Simulation summary

[transition-state theory on r2SCAN+rVV10] (0001) surface of ruthenium with all fcc hollow sites occupied by hydrogen atoms, reaction Ru(EtCp)2 → C14H17Ru* + H* (by C-H scission; Ru(EtCp)2 = bis(ethylcyclopentadienyl)ruthenium), A = 1.01 nm², P = 10 Pa (remark: this method missed its lab check on sticking probabilities; another reaction may be faster; assumes that the H is carried off): log10 of the net turnover frequency in s⁻¹ at 150 °C, neglecting competing reactions = -9.1, log10 of the net turnover frequency in s⁻¹ at 250 °C, neglecting competing reactions = -7.6, log10 of the net turnover frequency in s⁻¹ at 350 °C, neglecting competing reactions = -6.5, log10 of the net turnover frequency in s⁻¹ at 450 °C, neglecting competing reactions = -5.7
[r2SCAN+rVV10] Y-doped polar orthorhombic Hf0.5Zr0.5O2 (Pca2₁) with Y on 12.5% of cation sites and charge-compensating vacancies on 3.12% of O sites, unstressed, disorder represented by a single Hf14Zr14Y4O62 quasirandom cell: lattice constant a = 5.255 Å, cell length b = 5.079 Å, unit-cell edge c = 5.126 Å
[RPBE] a 6-atom Co cluster on TiN(111), with a full layer of O in the places of the next N, unreacted with the surface (remark: the same calculation in r2SCAN+rVV10 missed its lab check; an idealized termination): energy of the heaped or upright form less the flat-lying form = -0.70 eV
[LDA] boron and yttrium co-doped AlN, rocksalt phase, at 12.5% and 12.5% of the cation sites, respectively, unstressed, disorder represented by a single Al36B6Y6N48 quasirandom cell (remark: the same calculation in r2SCAN+rVV10 missed its lab check): ΔE vs. wurtzite (B4) = 231.0 meV per formula unit